LDA gives InGa4As2Sb3 [R3m] a D(E) averaged from about 0.2 eV below to about 0.2 eV above EF of 0.031 states/eV per atom.
r2SCAN gives the (11-20) surface of NiAs-type AlP [P63/mmc] (5.4 Å film) a mean distance to the closest neighbouring atom of 2.379 angstrom, a film thickness (nucleus to nucleus) of 4.236 angstrom and a minimum atomic pair distance r_min of 2.365 angstrom.